| Compound | Space group | Functional | Remark | Net moment [μB per atom] |
|---|---|---|---|---|
| ScSiO3 | C2/m, #12 | DFT-r2SCAN | - | 0.0 |
| Co2FeRuS5 | I-4, #82 | r2SCAN+rVV10 | - | 0.0 |
| CaAl2S4 | Pc, #7 | r2SCANh | - | 0.0 |
| Ba2Ag4O3 | Cmcm | DFT-r2SCAN | - | 0.0 |
| Rb4AgCuAuF11 | P42/mmc, #131 | r2SCAN+U | the magnetic order is undecided | 0.1 |
| ScBeP | P63/mmc, #194 | DFT-r2SCAN | - | 0.0 |
| Ba2LaAg2 | R-3, #148 | DFT-r2SCAN | - | 0.1 |
| AlZr2Se6 | C2/m, #12 | r2SCAN+rVV10 | - | 0.0 |